Zr6AuGa (space group Pm-3), He_{i}⁰ defect, 32-atom supercell, referenced to the pure elements / PET-MAD-S 1.6 (machine-learned potential) / defect formation enthalpy ΔHf: 2.41 eV